First-principles data

Compound	Case	Theory	Remark	Result
amorphous SiO<sub>2</sub> film surface with an areal OH density of 4.1/nm²	reaction [C7H17NO2Si]H* + Ru(EtCp)2 → [C7H17NO2Si]Ru(EtCp)* + EtCpH (Ru(EtCp)2 = bis(ethylcyclopentadienyl)ruthenium) at a full inhibitor layer of (3-aminopropyl)triethoxysilane (bound by APTES + H* → SiC7H18NO2* + C2H6O; 1.4 per nm²), 1.45 nm² cell, gas at 10 Pa	transition-state theory on rev-vdW-DF2//r2SCAN+rVV10	not checked against measurements; an unconfirmed saddle; one patch of a glass that a learned potential made; the separated products may be too high; the slab has a lower form; with estimated vibrations	log10 of the net rate per site in s⁻¹ at 150 °C, ignoring competing reactions -24.6; log10 of the net rate per site in s⁻¹ at 250 °C, ignoring competing reactions -19.8; log10 of the net rate per site in s⁻¹ at 350 °C, ignoring competing reactions -17.1
amorphous HfO<sub>2</sub> film surface with an areal OH density of 6.7/nm²	reaction C8H11O3Si* + H2O → C8H12O3Si + OH* at a full inhibitor layer of trimethoxy(phenyl)silane (bound by SiPh(OMe)3 + H* → SiC8H11O2* + CH4O; 2.5 per nm²), 1.19 nm² cell, gas at 10 Pa	transition-state theory on optB88-vdW//r2SCAN+rVV10	r2SCAN+rVV10 missed its lab check on layers' densities and losses; a higher saddle may lie on the way; an unconfirmed saddle; one patch of a glass that a learned potential made; the loss may only thin the layer; with estimated vibrations	log10 of the net rate per site in s⁻¹ at 150 °C, ignoring competing reactions -4.7; log10 of the net rate per site in s⁻¹ at 250 °C, ignoring competing reactions -3.6; log10 of the net rate per site in s⁻¹ at 350 °C, ignoring competing reactions -2.9; log10 of the net rate per site in s⁻¹ at 450 °C, ignoring competing reactions -2.3
TiN (100), bare	reaction LaCp3 → C15H14La* + H* (by C-H scission, on the surface's metal atoms; LaCp3 = tris(cyclopentadienyl)lanthanum) at a full inhibitor layer of aniline (bound by aniline → C6H6N* + ½ H2; 4.5 per nm²), less one molecule per cell,, 1.78 nm² cell, gas at 10 Pa	transition-state theory on r2SCAN+rVV10	not checked against measurements; assumes that the H is carried off; other bonds change too; with estimated vibrations	log10 of the net rate per site in s⁻¹ at 150 °C, ignoring competing reactions -0.7; log10 of the net rate per site in s⁻¹ at 250 °C, ignoring competing reactions -0.8; log10 of the net rate per site in s⁻¹ at 350 °C, ignoring competing reactions -0.8
bare Cu(111) slab	reaction [CH3S]* + Ru(tmm)(CO)3 → [CH3S]Ru(tmm)(CO)2* + CO (Ru(tmm)(CO)3 = tricarbonyl(trimethylenemethane)ruthenium) at a full inhibitor layer of methanethiol (bound by MeSH → CH3S* + ½ H2; 6.1 per nm²), less one molecule per cell,, 1.48 nm² cell, gas at 10 Pa	transition-state theory on r2SCAN+rVV10	not checked against measurements; an unconfirmed saddle; the separated products may be too high; with estimated vibrations	log10 of the net rate per site in s⁻¹ at 150 °C, ignoring competing reactions -11.1; log10 of the net rate per site in s⁻¹ at 250 °C, ignoring competing reactions -9.2; log10 of the net rate per site in s⁻¹ at 350 °C, ignoring competing reactions -7.9
bare W(110) slab	reaction Y(MeCp)3 → C18H20Y* + H* (by C-H scission; Y(MeCp)3 = tris(methylcyclopentadienyl)yttrium) at a full inhibitor layer of (dimethylamino)trimethylsilane (bound by SiMe3(NMe2) → SiC5H14N* + ½ H2; 2.0 per nm²), 1.48 nm² cell, gas at 10 Pa	transition-state theory on r2SCAN+rVV10	not checked against measurements; assumes that the H is carried off; the inhibitors move aside, over an unknown barrier; with estimated vibrations	log10 of the net rate per site in s⁻¹ at 150 °C, ignoring competing reactions -6.2; log10 of the net rate per site in s⁻¹ at 250 °C, ignoring competing reactions -5.6; log10 of the net rate per site in s⁻¹ at 350 °C, ignoring competing reactions -5.1
bare Mo(110)	reaction [C12H28NSi]* + MoO2Cl2 → Cl* + [C12H28NSi]MoO2Cl* at a full inhibitor layer of (dimethylamino)dimethyl(octyl)silane (bound by SiMe2(nOct)(NMe2) → SiC12H28N* + ½ H2; 2.6 per nm²), 1.54 nm² cell, gas at 10 Pa	transition-state theory on r2SCAN+rVV10	not checked against measurements; from a constrained structure, not a true saddle; the adsorbed precursor is ionized, so this holds only at about one per cell; the product can fall back, so it assumes a further step that takes 1 s; the top may be a constrained point on the way into the layer; with estimated vibrations	log10 of the net rate per site in s⁻¹ at 250 °C, ignoring competing reactions -8.2; log10 of the net rate per site in s⁻¹ at 400 °C, ignoring competing reactions -9.4; log10 of the net rate per site in s⁻¹ at 550 °C, ignoring competing reactions -10.3
Al<sub>2</sub>O<sub>3</sub> (amorphous, 7.2 surface F per nm²)	reaction Hf(OtBu)4 → Hf(OtBu)3* + OtBu* (Hf(OtBu)4 = tetrakis(tert-butoxo)hafnium), 2.22 nm² cell, gas at 10 Pa	transition-state theory on rev-vdW-DF2//r2SCAN+rVV10	this method missed its lab check on sticking probabilities; a higher saddle may lie on the way; an unconfirmed saddle; includes a rearrangement of the surface; one patch of a glass that a learned potential made; the slab has a lower form; with estimated vibrations	log10 of the net rate per site in s⁻¹ at 150 °C, ignoring competing reactions 4.1; log10 of the net rate per site in s⁻¹ at 250 °C, ignoring competing reactions 4.0; log10 of the net rate per site in s⁻¹ at 350 °C, ignoring competing reactions 4.0; log10 of the net rate per site in s⁻¹ at 450 °C, ignoring competing reactions 3.9
OH/NH-covered β-Si<sub>3</sub>N<sub>4</sub>(0001), with 6.0 OH nm⁻² and 6.0 NH nm⁻²	reaction O-H* + MoCl5 → O-MoCl4* + HCl at a full inhibitor layer of bis(dimethylamino)dimethylsilane (bound by SiMe2(NMe2)2 + H* → SiC4H12N* + C2H7N; 2.0 per nm²), 1.50 nm² cell, gas at 10 Pa	transition-state theory on r2SCAN+rVV10	not checked against measurements; the slab has a lower form; with estimated vibrations	log10 of the net rate per site in s⁻¹ at 250 °C, ignoring competing reactions -16.2; log10 of the net rate per site in s⁻¹ at 400 °C, ignoring competing reactions -12.8; log10 of the net rate per site in s⁻¹ at 550 °C, ignoring competing reactions -10.5